Calculated properties

* MnPd$_5$P (space group P4/mmm, #123), cell parameters taken from MnNi$_5$P: r2SCAN DOS within ~0.2 eV of E$_F$ 0.206 states/eV per atom, degree of spin polarisation around E$_F$ 58.37 %, largest atomic spin magnetic moment 3.801 μB
* Hf$_3$Pd (space group Pm$\bar{3}$n, #223): PBEsol DOS within ~0.2 eV of E$_F$ 1.160 states/eV per atom, isotropic shear modulus μ (Hill approximation) 37.39 GPa, Hill Young's modulus E$_H$ 103.0 GPa, single-crystal elastic constant C11 233.8 GPa, single-crystal elastic constant C12 92.40 GPa, single-crystal elastic constant C44 23.70 GPa
* RuPtCuAl$_3$ (space group Pmm2, #25): PBEsol+SOC DOS within ~0.2 eV of E$_F$ 0.770 states/eV per atom, largest atomic spin magnetic moment 0.571 μB, maximum on-site orbital magnetic moment (absolute value) 0.040 μB
* AgZnTe$_2$ (space group I$\bar{4}$2d, #122), +3% [110] uniaxial strain: r2SCAN DOS within ~0.2 eV of E$_F$ 0.644 states/eV per atom, strain energy 2.438 meV per atom, uniaxial stress σ (positive in tension) 1.032 GPa